DFT results

With r2SCAN+U shifted to the HSE06 gap, we obtain for TaCrInO₆ in P4₂nm, #102 a refractive index n (λ → ∞) of 2.39, a high-frequency relative permittivity of 5.73, a 589 nm refractive index of 2.77, a long-wavelength Δn of 0.107, a birefringence value (Δn) at λ = 589 nm of 0.255 and a direct absorption onset at α = 1 μm⁻¹ of 1.84 eV.
Calculations on Rb2Tl2PbBr6 in C2/m with r2SCAN+rVV10 shifted to the HSE06 gap yield a refractive index n (λ → ∞) of 1.95, a high-frequency relative permittivity of 3.81, a 589 nm refractive index of 2.04, a long-wavelength Δn of 0.044, a birefringence value (Δn) at λ = 589 nm of 0.065 and an Abbe number Vd of 15.
With r2SCAN+rVV10 shifted to the HSE06 gap, we obtain for PuScRb₂Te₄ in P2/m, #10 a refractive index n (λ → ∞) of 2.51, a high-frequency relative permittivity of 6.31, a 589 nm refractive index of 2.82, a long-wavelength Δn of 0.266, a birefringence value (Δn) at λ = 589 nm of 0.555 and a direct absorption onset at α = 1 μm⁻¹ of 1.83 eV.
With r2SCAN+U shifted to the HSE06 gap, we obtain for CoCa₂BaF₈ in P2/m, #10 a refractive index n (λ → ∞) of 1.52, a high-frequency relative permittivity of 2.30, a 589 nm refractive index of 1.52, a long-wavelength Δn of 0.012, a birefringence value (Δn) at λ = 589 nm of 0.012 and an Abbe number Vd of 83.
Calculations on Pm₂NdLi₃Te₆ in C2/m, #12 with r2SCAN+rVV10 shifted to the HSE06 gap yield a refractive index n (λ → ∞) of 2.80, a high-frequency relative permittivity of 7.86, a 589 nm refractive index of 3.28, a long-wavelength Δn of 0.118, a birefringence value (Δn) at λ = 589 nm of 0.230 and a direct absorption onset at α = 1 μm⁻¹ of 2.56 eV.
With r2SCAN+U shifted to the HSE06 gap, we obtain for CrCa₂F₈ in P-1, #2 a refractive index n (λ → ∞) of 1.56, a high-frequency relative permittivity of 2.44, a 589 nm refractive index of 1.59, a long-wavelength Δn of 0.121, a birefringence value (Δn) at λ = 589 nm of 0.145 and an Abbe number Vd of 26.
Calculations on BC₉N₂Br₂Cl₅F₂ in P-1, #2 with r2SCAN+rVV10 shifted to the HSE06 gap yield a refractive index n (λ → ∞) of 2.09, a high-frequency relative permittivity of 4.38, a 589 nm refractive index of 3.08, a long-wavelength Δn of 0.892, a birefringence value (Δn) at λ = 589 nm of 2.884 and a direct absorption onset at α = 1 μm⁻¹ of 2.13 eV.
Calculations on Pb₂TiO₉As₂ in P2₁/c, #14 with r2SCAN shifted to the HSE06 gap yield a refractive index n (λ → ∞) of 2.09, a high-frequency relative permittivity of 4.36, a 589 nm refractive index of 2.15, a long-wavelength Δn of 0.047, a birefringence value (Δn) at λ = 589 nm of 0.054 and an Abbe number Vd of 24.
Calculations on Rb3NdAc2Te6 in C2/m with r2SCAN+rVV10 shifted to the HSE06 gap yield a refractive index n (λ → ∞) of 2.37, a high-frequency relative permittivity of 5.60, a 589 nm refractive index of 2.60, a long-wavelength Δn of 0.126, a birefringence value (Δn) at λ = 589 nm of 0.208 and a direct absorption onset at α = 1 μm⁻¹ of 2.81 eV.
With r2SCAN+U shifted to the HSE06 gap, we obtain for FeMnBaF₇ in C2/c, #15 a refractive index n (λ → ∞) of 1.59, a high-frequency relative permittivity of 2.54, a 589 nm refractive index of 1.63, a long-wavelength Δn of 0.027, a birefringence value (Δn) at λ = 589 nm of 0.050 and an Abbe number Vd of 13.
With r2SCAN+rVV10 shifted to the HSE06 gap, we obtain for HgCsBr₃ in C2/c, #15 a refractive index n (λ → ∞) of 2.01, a high-frequency relative permittivity of 4.05, a 589 nm refractive index of 2.16, a long-wavelength Δn of 0.042, a birefringence value (Δn) at λ = 589 nm of 0.046 and a direct absorption onset at α = 1 μm⁻¹ of 2.51 eV.
Calculations on CeLaRb₂S₄ in P2/m, #10 with r2SCAN+rVV10 shifted to the HSE06 gap yield a refractive index n (λ → ∞) of 1.98, a high-frequency relative permittivity of 3.93, a 589 nm refractive index of 2.03, a long-wavelength Δn of 0.087, a birefringence value (Δn) at λ = 589 nm of 0.101 and an Abbe number Vd of 26.
Calculations on Tc₂RaO₈ in C2/m, #12 with r2SCAN shifted to the HSE06 gap yield a refractive index n (λ → ∞) of 2.01, a high-frequency relative permittivity of 4.03, a 589 nm refractive index of 2.07, a long-wavelength Δn of 0.047, a birefringence value (Δn) at λ = 589 nm of 0.053 and an Abbe number Vd of 22.
Calculations on C₁₃H₁₄N₂O₂S in P2₁, #4 with r2SCAN+rVV10 shifted to the HSE06 gap yield a refractive index n (λ → ∞) of 1.77, a high-frequency relative permittivity of 3.15, a 589 nm refractive index of 1.82, a long-wavelength Δn of 0.367, a birefringence value (Δn) at λ = 589 nm of 0.428 and an Abbe number Vd of 21.
Calculations on RhSe₆Cl₃ in R-3c, #167 with r2SCAN+rVV10 shifted to the HSE06 gap yield a refractive index n (λ → ∞) of 3.08, a high-frequency relative permittivity of 9.48, a 589 nm refractive index of 3.51, a long-wavelength Δn of 0.190, a birefringence value (Δn) at λ = 589 nm of 0.268 and a direct absorption onset at α = 1 μm⁻¹ of 2.75 eV.
Calculations on C₂₀H₃₀F₆FeP in C2/m, #12 with r2SCAN+rVV10 shifted to the HSE06 gap yield a refractive index n (λ → ∞) of 1.62, a high-frequency relative permittivity of 2.62, a 589 nm refractive index of 1.64, a long-wavelength Δn of 0.073, a birefringence value (Δn) at λ = 589 nm of 0.091 and an Abbe number Vd of 37.